Computed values

Task: estimate the LDA result for substitutional tin on the tellurium site (Sn$_{Te}$) in zinc-blende beryllium telluride (on 1 of 27 sublattice sites) (remark: doubtful: it includes the strain energy of another functional's geometry).
Answer: energy of substitution 3.24 eV

Q: What does MS1 give for tetragonal Cd$_{2}$SiGeP$_{4}$ (No. 82)?
A: The formation energy from the elements is -0.16 eV per atom.